{"compound": "polar orthorhombic (space group No. 29) HfO2 co-substituted with La (12.5% of cation sites) and Ti (6.25% of cation sites) plus compensating O-site vacancies (3.12% of O sites)", "system": "stress-free, one quasi-random Hf26La4Ti2O62 cell, single domain, axis 1 the long one and 3 along the polarization as counted from fluorite", "method": "r²SCAN+rVV10", "remark": "not checked against measurements; the polar phase is strongly distorted", "elastic constant C11 [GPa]": 262, "elastic constant C22 [GPa]": 353, "elastic constant C33 [GPa]": 340, "elastic constant C23 [GPa]": 135, "elastic constant C13 [GPa]": 82, "elastic constant C12 [GPa]": 123}
{"compound": "hexagonal wurtzite AlN containing indium on 8.33% of cation sites, arranged as whole columns along [0001]", "system": "stress-free, Al44In4N48 cell, single domain", "method": "DFT (PBEsol)", "remark": "not checked against measurements", "elastic constant C11 [GPa]": 359, "elastic constant C12 [GPa]": 133, "elastic constant C13 [GPa]": 104, "elastic constant C33 [GPa]": 349, "elastic constant C44 [GPa]": 103}
{"compound": "polar orthorhombic (space group No. 29) HfO2 co-substituted with Y (12.5% of cation sites) and Ti (6.25% of cation sites) plus compensating O-site vacancies (3.12% of O sites)", "system": "stress-free, one quasi-random Hf26Y4Ti2O62 cell, single domain, axis 1 the long one and 3 along the polarization as counted from fluorite", "method": "DFT (r2SCAN)", "remark": "not checked against measurements; the polar phase is strongly distorted", "elastic constant C11 [GPa]": 358, "elastic constant C22 [GPa]": 396, "elastic constant C33 [GPa]": 401, "elastic constant C23 [GPa]": 130, "elastic constant C13 [GPa]": 108, "elastic constant C12 [GPa]": 141}
{"compound": "Hf0.5Zr0.5O2 in the polar orthorhombic Pca2_1 phase", "system": "(011) film at +1% biaxial strain, one quasi-random Hf16Zr16O64 cell, single domain, axis 1 the long one and 3 along the polarization as counted from fluorite", "method": "DFT-LDA", "remark": "not checked against measurements", "elastic constant C11 [GPa]": 386, "elastic constant C22 [GPa]": 391, "elastic constant C33 [GPa]": 379, "elastic constant C23 [GPa]": 128, "elastic constant C13 [GPa]": 118, "elastic constant C12 [GPa]": 152}
{"compound": "polar orthorhombic (Pca21) ZrO2 with Si on 3.12% of the cation sites", "system": "stress-free, one quasi-random Zr31SiO64 cell, single domain, axis 1 the long one and 3 along the polarization as counted from fluorite", "method": "DFT (r2SCAN)", "remark": "not checked against measurements", "elastic constant C11 [GPa]": 309, "elastic constant C22 [GPa]": 372, "elastic constant C33 [GPa]": 376, "elastic constant C23 [GPa]": 126, "elastic constant C13 [GPa]": 93, "elastic constant C12 [GPa]": 118}
{"compound": "Al0.67Sc0.33N (wurtzite), Ga content 8.33% of cation sites", "system": "(0001) film at -2% biaxial strain, one quasi-random Al28Sc16Ga4N48 cell, single domain", "method": "r²SCAN+rVV10", "remark": "not checked against measurements", "elastic constant C11 [GPa]": 326, "elastic constant C12 [GPa]": 164, "elastic constant C13 [GPa]": 138, "elastic constant C33 [GPa]": 266, "elastic constant C44 [GPa]": 84}
{"compound": "B and Y co-doped wurtzite AlN (12.5% and 12.5% of cation sites, respectively)", "system": "stress-free, one quasi-random Al36B6Y6N48 cell, single domain", "method": "hybrid DFT (HSE06)", "remark": "not checked against measurements", "elastic constant C11 [GPa]": 296, "elastic constant C12 [GPa]": 128, "elastic constant C13 [GPa]": 121, "elastic constant C33 [GPa]": 275, "elastic constant C44 [GPa]": 90}
{"compound": "Mg and Si co-doped wurtzite Al0.67Sc0.33N (8.33% and 8.33% of cation sites, respectively)", "system": "stress-free, one quasi-random Al24Sc16Si4Mg4N48 cell, single domain", "method": "DFT (PBEsol)", "remark": "not checked against measurements", "elastic constant C11 [GPa]": 282, "elastic constant C12 [GPa]": 143, "elastic constant C13 [GPa]": 129, "elastic constant C33 [GPa]": 166, "elastic constant C44 [GPa]": 93}
{"compound": "polar o-phase (Pca21) ZrO2 containing uncompensated O vacancies at a site concentration of 1.56%", "system": "stress-free, Zr32O63 cell, single domain, axis 1 the long one and 3 along the polarization as counted from fluorite", "method": "DFT-LDA", "remark": "not checked against measurements", "elastic constant C11 [GPa]": 399, "elastic constant C22 [GPa]": 384, "elastic constant C33 [GPa]": 351, "elastic constant C23 [GPa]": 128, "elastic constant C13 [GPa]": 127, "elastic constant C12 [GPa]": 167}
{"compound": "w-GaN:(Mg,O) with Mg substituting 8.33% of cations and O substituting 8.33% of anions", "system": "stress-free, one quasi-random Ga44Mg4N44O4 cell, single domain", "method": "r²SCAN+rVV10", "remark": "not checked against measurements", "elastic constant C11 [GPa]": 341, "elastic constant C12 [GPa]": 133, "elastic constant C13 [GPa]": 99, "elastic constant C33 [GPa]": 368, "elastic constant C44 [GPa]": 90}
{"compound": "polar o-Hf0.5Zr0.5O2 with 12.5% of the cations replaced by Sc and 3.12% of the O sites left vacant as compensation", "system": "(111) film at +2% biaxial strain, one quasi-random Hf14Zr14Sc4O62 cell, single domain, axis 1 the long one and 3 along the polarization as counted from fluorite", "method": "DFT (r2SCAN)", "remark": "not checked against measurements; the polar phase is strongly distorted", "elastic constant C11 [GPa]": 234, "elastic constant C22 [GPa]": 360, "elastic constant C33 [GPa]": 359, "elastic constant C23 [GPa]": 102, "elastic constant C13 [GPa]": 49, "elastic constant C12 [GPa]": 80}
{"compound": "polar orthorhombic ZrO2 with Si substituting for 6.25% of the cations", "system": "(001) film at -2% biaxial strain, one quasi-random Zr30Si2O64 cell, single domain, axis 1 the long one and 3 along the polarization as counted from fluorite", "method": "DFT-LDA", "remark": "not checked against measurements", "elastic constant C11 [GPa]": 395, "elastic constant C22 [GPa]": 382, "elastic constant C33 [GPa]": 421, "elastic constant C23 [GPa]": 153, "elastic constant C13 [GPa]": 141, "elastic constant C12 [GPa]": 179}
{"compound": "Sr and Hf co-doped wurtzite AlN (25% and 25% of cation sites, respectively)", "system": "stress-free, one quasi-random Al24Sr12Hf12N48 cell, single domain", "method": "DFT-LDA", "remark": "not checked against measurements", "elastic constant C11 [GPa]": 209, "elastic constant C12 [GPa]": 116, "elastic constant C13 [GPa]": 108, "elastic constant C33 [GPa]": 142, "elastic constant C44 [GPa]": 64}
{"compound": "polar orthorhombic (space group No. 29) HfO2 co-substituted with Y (12.5% of cation sites) and Si (6.25% of cation sites) plus compensating O-site vacancies (3.12% of O sites)", "system": "stress-free, one quasi-random Hf26Y4Si2O62 cell, single domain, axis 1 the long one and 3 along the polarization as counted from fluorite", "method": "DFT-LDA", "remark": "not checked against measurements", "elastic constant C11 [GPa]": 279, "elastic constant C22 [GPa]": 360, "elastic constant C33 [GPa]": 344, "elastic constant C23 [GPa]": 111, "elastic constant C13 [GPa]": 84, "elastic constant C12 [GPa]": 104}
{"compound": "polar orthorhombic (Pca21) Hf0.5Zr0.5O2 with Ga on 6.25% of the cation sites and F on 3.12% of the anion sites", "system": "stress-free, one quasi-random Hf15Zr15Ga2O62F2 cell, single domain, axis 1 the long one and 3 along the polarization as counted from fluorite", "method": "DFT (r2SCAN)", "remark": "not checked against measurements", "elastic constant C11 [GPa]": 312, "elastic constant C22 [GPa]": 381, "elastic constant C33 [GPa]": 391, "elastic constant C23 [GPa]": 128, "elastic constant C13 [GPa]": 91, "elastic constant C12 [GPa]": 114}
{"compound": "wurtzite GaN with La on 16.7% of the cation sites", "system": "(0001) film at +3% biaxial strain, one quasi-random Ga40La8N48 cell, single domain", "method": "DFT (PBEsol)", "remark": "not checked against measurements", "elastic constant C11 [GPa]": 214, "elastic constant C12 [GPa]": 87, "elastic constant C13 [GPa]": 87, "elastic constant C33 [GPa]": 244, "elastic constant C44 [GPa]": 69}
{"compound": "polar orthorhombic (space group No. 29) Hf0.5Zr0.5O2 co-substituted with Gd (6.25% of cation sites) and Sc (6.25% of cation sites) plus compensating O-site vacancies (3.12% of O sites)", "system": "stress-free, one quasi-random Hf14Zr14Gd2Sc2O62 cell, single domain, axis 1 the long one and 3 along the polarization as counted from fluorite", "method": "DFT-LDA", "remark": "not checked against measurements; the polar phase is strongly distorted", "elastic constant C11 [GPa]": 319, "elastic constant C22 [GPa]": 429, "elastic constant C33 [GPa]": 415, "elastic constant C23 [GPa]": 142, "elastic constant C13 [GPa]": 101, "elastic constant C12 [GPa]": 131}
{"compound": "Ca and Hf co-doped wurtzite GaN (4.17% and 4.17% of cation sites, respectively)", "system": "stress-free, one quasi-random Ga44Ca2Hf2N48 cell, single domain", "method": "DFT (r2SCAN)", "remark": "not checked against measurements", "elastic constant C11 [GPa]": 327, "elastic constant C12 [GPa]": 132, "elastic constant C13 [GPa]": 103, "elastic constant C33 [GPa]": 340, "elastic constant C44 [GPa]": 88}
{"compound": "polar orthorhombic (Pca21) ZrO2 with In on 3.12% of the cation sites and Ta on 3.12% of the cation sites", "system": "stress-free, one quasi-random Zr30InTaO64 cell, single domain, axis 1 the long one and 3 along the polarization as counted from fluorite", "method": "r²SCAN+rVV10", "remark": "not checked against measurements", "elastic constant C11 [GPa]": 367, "elastic constant C22 [GPa]": 385, "elastic constant C33 [GPa]": 372, "elastic constant C23 [GPa]": 126, "elastic constant C13 [GPa]": 107, "elastic constant C12 [GPa]": 143}
{"compound": "Ca and Si co-doped wurtzite Al0.67Sc0.33N (8.33% and 8.33% of cation sites, respectively)", "system": "stress-free, one quasi-random Al24Sc16Si4Ca4N48 cell, single domain", "method": "DFT (r2SCAN)", "remark": "not checked against measurements", "elastic constant C11 [GPa]": 273, "elastic constant C12 [GPa]": 139, "elastic constant C13 [GPa]": 123, "elastic constant C33 [GPa]": 198, "elastic constant C44 [GPa]": 91}
{"compound": "B4 Al0.75Sc0.25N with 2.08% cation deficiency and 2.08% nitrogen deficiency in the form of charge-compensating vacancies", "system": "stress-free, one quasi-random Al35Sc12N47 cell, single domain", "method": "hybrid DFT (HSE06)", "elastic constant C11 [GPa]": 310, "elastic constant C12 [GPa]": 144, "elastic constant C13 [GPa]": 117, "elastic constant C33 [GPa]": 207, "elastic constant C44 [GPa]": 103}
{"compound": "Sr and Si co-doped wurtzite GaN (8.33% and 8.33% of cation sites, respectively)", "system": "stress-free, one quasi-random Ga40Sr4Si4N48 cell, single domain", "method": "DFT (PBEsol)", "remark": "not checked against measurements", "elastic constant C11 [GPa]": 288, "elastic constant C12 [GPa]": 116, "elastic constant C13 [GPa]": 99, "elastic constant C33 [GPa]": 304, "elastic constant C44 [GPa]": 76}
{"compound": "Al0.75Sc0.25N (wurtzite), Gd content 8.33% of cation sites", "system": "stress-free, one quasi-random Al32Sc12Gd4N48 cell, single domain", "method": "DFT-LDA", "remark": "not checked against measurements", "elastic constant C11 [GPa]": 286, "elastic constant C12 [GPa]": 153, "elastic constant C13 [GPa]": 133, "elastic constant C33 [GPa]": 213, "elastic constant C44 [GPa]": 91}
{"compound": "AlN (wurtzite), Nd content 4.17% of cation sites", "system": "stress-free, one quasi-random Al46Nd2N48 cell, single domain", "method": "DFT (PBEsol)", "remark": "not checked against measurements", "elastic constant C11 [GPa]": 348, "elastic constant C12 [GPa]": 134, "elastic constant C13 [GPa]": 109, "elastic constant C33 [GPa]": 331, "elastic constant C44 [GPa]": 100}